First-principles data

According to r2SCAN, Ru2Rh (Cmcm, no. 63) (-2.4% strain along the [100] axis, no transverse cell relaxation) has a density of electronic states g(E) within roughly 0.2 eV on either side of the Fermi level of 0.819 states/eV per atom, a strain energy of 15.39 meV per atom and an axial stress under uniaxial loading (tensile positive) of -15.27 GPa.

At the revPBE level, rock-salt CdTe (Fm-3m, no. 225) shows a density of electronic states g(E) within roughly 0.2 eV on either side of the Fermi level of 0.421 states/eV per atom and an average band velocity magnitude at E_F of 5.376 10⁵ m/s.

According to SCAN, Ti2CrN3 (P-3m1, no. 164) ([1-100], [0001] shear strain component = +6.75%) has a density of electronic states g(E) within roughly 0.2 eV on either side of the Fermi level of 0.357 states/eV per atom, a spin polarization ratio near the Fermi energy of -1.32 % and a largest on-site spin moment of 2.617 Bohr magnetons.

At the PBEsol level, δ-WN (P-6m2, no. 187) (+1.6% strain along the [1-100] axis, no transverse cell relaxation) shows a density of electronic states g(E) within roughly 0.2 eV on either side of the Fermi level of 0.527 states/eV per atom and an average band velocity magnitude at E_F of 6.893 10⁵ m/s.

At the WC level, Ti3AlN4 (Pm-3m, no. 221) shows a density of electronic states g(E) within roughly 0.2 eV on either side of the Fermi level of 0.367 states/eV per atom.

According to PBEsol, K2CoNiF6 (P4/mmm, no. 123) ((001) biaxial strain, ε = -0.5%) (remark: doubtful: the run may have ended in a false, metastable or unconverged electronic or spin state) has a density of electronic states g(E) within roughly 0.2 eV on either side of the Fermi level of 0.752 states/eV per atom, a spin polarization ratio near the Fermi energy of -64.87 %, a largest on-site spin moment of 2.617 Bohr magnetons, a strain energy of 0.259 meV per atom and a mean in-plane stress (negative in compression) of -0.020 GPa.

According to RPBE, InLiO (P4/mmm, no. 123) has a density of electronic states g(E) within roughly 0.2 eV on either side of the Fermi level of 0.166 states/eV per atom and an average band velocity magnitude at E_F of 7.277 10⁵ m/s.

According to PBE, hcp Hf (P6_3/mmc, no. 194) (at p = 3 GPa) has a density of electronic states g(E) within roughly 0.2 eV on either side of the Fermi level of 0.784 states/eV per atom and an average band velocity magnitude at E_F of 3.639 10⁵ m/s.